According to r²SCAN ΔSCF, a F atom occupying a Te lattice site in sphalerite-type CdTe (charge -1, atom: Te with 4 Cd at 2.81 to 2.99 Å, 4.6 Å from the defect) (remark: such values missed their lab check, which had only other elements) has a core-level Te 3d binding-energy shift (relative to the perfect crystal) of -0.47 eV, an initial-state part of the Te 3d shift (relative to the perfect crystal) of -0.43 eV and a final-state (screening) part of the Te 3d shift (relative to the perfect crystal) of -0.04 eV.